Simulation summary

1. amorphous Al2O3 with a surface OH density of 7.2 nm⁻², surface Al atom (bonded to 5 O, and to O of the adsorbate; 1.9 Å below the adsorbate-free surface's top heavy atom) beside intact adsorbed tBuOH, surface coverage 0.90 nm⁻²: PBEsol ΔSCF on r2SCAN+rVV10 geometries (remark: one small patch, and a learned potential made the glass; the surface is metastable, as it has a lower form) Al 2p3/2 core-level shift with respect to the substrate line 0.75 eV